Simulation summary

formula; system; functional; remark; log10 k_fwd (k_fwd in s⁻¹, adsorbed reactant) at 250 °C
methylated a-SiO₂ representing SiOCH, with surface densities of 2.8 nm⁻² for Si-CH₃ and 1.4 nm⁻² for OH; reaction O-H* + Ru(PhEt)(Et-chd) → O-Ru(PhEt)(Et-chd·H)* (Ru(PhEt)(Et-chd) = (1-ethyl-1,4-cyclohexadiene)(ethylbenzene)ruthenium), cell footprint 1.45 nm², gas pressure set to 10 Pa; transition-state theory on optB88-vdW//r2SCAN+rVV10; "r2SCAN+rVV10 missed its lab check on sticking probabilities; a lower path may exist; one patch of a glass that a learned potential made; the slab may have a lower form; with estimated vibrations"; 0.0